DFT results

Within HSE06, a germanium vacancy close to the interface between SiO2 and Si0.5Ge0.5(001) strained to the Si lattice constant (6.2 Å into Si0.5Ge0.5 from interface no. 2, site having 2 Ge and 2 Si atoms as bonding partners) (remark: one site in one model; not converged with the cell's size; this method missed its lab check) is found to have a position of the vertical 0 → -1 level above the top of the valence band of Si0.5Ge0.5 of 0.36 eV, an E_relax after vertical transition (0 → -1) of 0.17 eV, a position of the vertical -1 → 0 level above the top of the valence band of Si0.5Ge0.5 of 0.02 eV, an E_relax after vertical transition (-1 → 0) of 0.17 eV and a configuration coordinate displacement ΔQ for the 0/-1 transition of 2.5 amu^½ Å.